Compound & Space group & Case & Method & Result \\
\hline
CdCoAl4O8 & F-43m & - & HSE06 & ΔHf -2.64 eV atom⁻¹ \\
La2MoO6 & I-42m & at a pressure of 6 GPa & r2SCAN & median photon energy of the optical transitions 8.383 eV \\